r2SCAN+rVV10 gives the etch step (*O)SiF3 + HCl(g) → *OH + SiClF3(g) (HCl breaking the last Si-O back bond; once the site has reacted with 2 HF) on amorphous SiO₂ with a surface concentration of 1.4 free –OH sites/nm² (Si center with bond distances of 1.56, 1.57 and 1.58 Å to F and 1.59 Å to O before reaction, 1.59 Å bond cleaved, 1.45 nm² simulation cell) (remark: one patch of a glass that a learned potential made; one site of one small amorphous model; the surface is metastable, as it has a lower form) an E_HOMO (slab, before reaction, vs. vacuum) of -7.97 eV, a slab conduction band minimum (CBM) including surface states, relative to vacuum, before reaction of -2.32 eV and a change in surface-normal dipole per cell at the TS vs. the pre-reaction surface (outward positive) of -0.24 e Å.